clean RuAl(110) surface, surface Ru atom (bonded to H, 6 Al and 4 Ru, and to C and Al of the adsorbate; 0.2 Å above the adsorbate-free surface's top heavy atom) beside intact adsorbed AlEt3, surface coverage 1.00 nm⁻²
functional: PBEsol ΔSCF on r2SCAN+rVV10 geometries
remark: its lab check passed, but had no case like this
binding energy offset of the ruthenium 3d5/2 photoemission peak from the substrate's own peak: 0.17 eV

clean Ru(0001), Ru atom (in C12H13Ru; bonded to 8 C, and to 3 Ru of the surface) of reacted (benzene)(1,3-cyclohexadiene)ruthenium (split into C12H13Ru (on Ru) and H (on Ru)), surface coverage 0.99 nm⁻²
functional: PBEsol ΔSCF on r2SCAN+rVV10 geometries
remark: not checked against measurements; other products may be lower; less sure for a transition metal in a compound
core-level Ru 3d5/2 binding-energy shift (relative to Ru bonded to 10 C in gaseous Ru(C6H6)(chd), after adding the adsorbate-free surface's work function): -0.11 eV